Simulation summary

BaPtSi3 (No. 107), neutral missing platinum atom, 25-atom cell, from the pure elements by PET-OMAD-S (machine-learned potential) → defect formation energy 3.52 eV
ScGeSbTe4, neutral tellurium-on-scandium antisite defect in a sheet, 28-atom cell, from the pure elements by vdW-DF (remark: doubtful: it includes the strain energy of another functional's geometry) → defect formation energy 3.36 eV